DFT results

Within DFT-r2SCAN, an O atom (bonded to 3 In and 1 Zn at 2.02 to 2.31 Å) in amorphous oxide with a metal composition of In:Ga:Zn = 5:1:3 (defect-free, quenched sample 3) (remark: such values missed their lab check; a learned potential made the glass) is found to have a nuclear quadrupole coupling constant C_Q of ¹⁷O of 3.21 MHz and a quadrupolar asymmetry parameter ηQ of 0.63.